Formula; Symmetry; Case; Theory; Work function Φ [eV]
orthorhombic Zr2VCN2; Imm2, #44; (010)-oriented surface, 4.5 Å film; PBEsol; 2.72